Calculated properties

CdZn (Fd-3m) by GGA-PBE => computed band gap Eg 0.0 eV
Pt2 Si1 (I4/mmm, No. 139) by WC => computed band gap Eg 0.0 eV
Ca3GeAs (Pm-3m) by PW91 => computed band gap Eg 0.0 eV
cubic perovskite CsCaBr3 by HSE06@PBE => computed band gap Eg 5.7 eV
Al1 Ba1 Ge1 H1 (P3m1, No. 156), +1.6% uniaxial strain along [0001] by r²SCAN => computed band gap Eg 1.0 eV
C2 Os1 (Immm, No. 71), on the lattice of OsB2 by GGA-PBEsol => computed band gap Eg 0.0 eV
zinc-blende InP, at 4 GPa by GW (G₀W₀@PBE) => computed band gap Eg 1.6 eV; vs measured: InP (F-43m) at ambient pressure: band gap = 1.35 eV (300 K)
defect chalcopyrite HgAl2S4 by GGA-PBEsol => computed band gap Eg 2.2 eV